Simulation summary

enargite-type Cu3PS4 / HSE06+D3 / formation energy from the elements -0.39 eV per atom
413 MAX phase AlN3Ti4 / rVV10 / formation energy from the elements -1.50 eV per atom
CaTi2O4-type Cr2MgO4 / vdW-DF-cx / formation energy from the elements -2.25 eV per atom; vs observed: Cr2MgO4 (Fd-3m): formation enthalpy -426.3 kcal/mol (298 K)
rock salt EuO / BEEF-vdW, with its ensemble's spread / formation energy from the elements -2.81 eV per atom; vs observed: formation enthalpy -592 kJ/mol (298 K)
monoclinic O4WZn / r²SCAN / formation energy from the elements -2.12 eV per atom; vs observed: formation enthalpy -1273.8 kJ/mol, or -2.2003 eV/atom (monoclinic, 298 K)
AlB2-type B2Ta / PBE+D3 / formation energy from the elements -0.72 eV per atom; vs observed: formation enthalpy -209.2 kJ/mol (298 K)
AgBiP2Se6 (space group R-3) / MS2 / formation energy from the elements -0.17 eV per atom
wurtz-stannite CdGeLi2S4 / rVV10 / formation energy from the elements -0.91 eV per atom
cubic AsB (space group F-43m) / LDA / formation energy from the elements -0.04 eV per atom
wolframite NiO4W / r2SCANh / formation energy from the elements -2.08 eV per atom; vs observed: formation enthalpy -270.9 kcal/mol (298 K)
Cl5Hg7InS6 (space group P-1) / r²SCAN / formation energy from the elements -0.60 eV per atom
Bi7F11O5 (space group C2) / HSE06 (remark: it relaxed far from the starting structure) / formation energy from the elements -2.03 eV per atom